With DFT (LDA), we obtain for tetragonal MgPb4S3Se2 [I4mm] an average electron effective mass of 0.18 m₀.
With SevenNet-0 (machine-learned potential), we obtain for tetragonal InAgAuPd [P4_2/mmc] a mean atomic volume of 18 A^3/atom.
Calculations on tetragonal Pd5ZnAs [P4/mmm] (lattice parameters set to MgPd5As values) with DFT-r2SCAN (remark: without LO-TO splitting) yield an ω_max(Γ) of 224 1/cm.
Calculations on K2NaH2F [Cm] (-1.2% biaxial strain in the (001) plane) with DFT-HSE06 yield a calculated bandgap energy of 4.5 eV.
Calculations on MgCu4S3Te2 [R3m] with DFT-r2SCAN yield a mean atomic volume of 21 A^3/atom.
Calculations on tetragonal Rh4VTa3 [I4/mmm] with DFT-r2SCAN (remark: without LO-TO splitting) yield an ω_max(Γ) of 234 1/cm.
Calculations on tetragonal Ni3RuSi2 [P4mm] with MACE-MPA-0 (machine-learned potential) yield a bulk modulus K of 195 GPa.
Calculations on α-Bi (ε_[1-100] = +1.5%, uniaxial) with DFT-HSE06 (remark: without LO-TO splitting) yield an ω_max(Γ) of 115 1/cm. When unstrained Bi (rhombohedral, R-3m) is measured, the highest zone-centre phonon is 100 cm⁻¹ (inelastic neutron scattering).
Calculations on orthorhombic Mo3Nb2Hf [Cmmm] with DFT-r2SCAN yield a mean atomic volume of 17 A^3/atom.
With r2SCAN0, we obtain for rhombohedral InCdAsS [R3m] a calculated direct band gap of 1.873 eV.
With DFT-r2SCAN, we obtain for hexagonal BeKSb [P6_3/mmc] an average electron effective mass of 0.49 m₀.
With MACE-MPA-0 (machine-learned potential), we obtain for hexagonal AlMo4C2As [P-6m2] a mean atomic volume of 13 A^3/atom.